Simulation summary

Mg4La2PtAg (Amm2), (010) surface, 8.8 Å film by PBEsol → near-Fermi-level density of states (DOS, window half-width ≈ 0.2 eV) 0.745 states/eV per atom